Simulation summary

When CsCu3S2 (space group P-3m1) is calculated with r2SCAN, the computed Kane energy of the transition across the least direct gap is 2.64 eV.

We ran r²SCAN+rVV10 on Rb4Hg3Sn3F18 (space group C2/m) and found that its computed Kane energy of the transition across the least direct gap is 2.72 eV.

We ran r2SCAN on K2PdSe2 (space group Immm) and found that its computed Kane energy of the transition across the least direct gap is 0.01 eV.

When KAuCl3 (space group C2/m) is calculated with r²SCAN+rVV10, the computed Kane energy of the transition across the least direct gap is 1.86 eV.

When As8O11 (space group P1) is calculated with r2SCAN, the computed Kane energy of the transition across the least direct gap is 0.90 eV.

We ran r2SCAN on AlTiTaO6 (space group P-421m) and found that its computed Kane energy of the transition across the least direct gap is 0.00 eV.

When Ba8HfSn7O24 (space group I4/mmm) (gap: G0W0, wavelength: 589, thickness: 500) is calculated with r2SCAN, the computed Kane energy of the transition across the least direct gap is 0.00 eV.

We ran r²SCAN+rVV10 on Li4CaSn4Te7 (space group P3m1) and found that its computed Kane energy of the transition across the least direct gap is 0.33 eV.

When BaSnF4 (space group P4/nmm) is calculated with r2SCAN, the computed Kane energy of the transition across the least direct gap is 3.93 eV.

We ran r²SCAN+rVV10 on Rb2CuTaS4 (space group Fddd) and found that its computed Kane energy of the transition across the least direct gap is 0.48 eV.

When AlSF (space group P-6m2) (gap: HSE06, wavelength: 589, thickness: 500) is calculated with PBE, the computed Kane energy of the transition across the least direct gap is 0.23 eV.

We ran r²SCAN+rVV10 on Hg3Zn2(PO4)2 (space group P21/c) and found that its computed Kane energy of the transition across the least direct gap is 3.34 eV.

We ran r²SCAN+rVV10 on Na2ZnNCl (space group P4/mmm) and found that its computed Kane energy of the transition across the least direct gap is 2.70 eV.

We ran r²SCAN+rVV10 on Cs2PdI4 (space group P4/mmm) and found that its computed Kane energy of the transition across the least direct gap is 0.00 eV.

We ran r²SCAN+D4 on Cu2Ga3Se4Br3 (space group Pm) (gap: HSE06, wavelength: 589, thickness: 500) and found that its computed Kane energy of the transition across the least direct gap is 0.60 eV.

When K2NaPO4 (space group I-4) (gap: HSE06, wavelength: 589, thickness: 500) is calculated with r²SCAN+rVV10, the computed Kane energy of the transition across the least direct gap is 0.02 eV.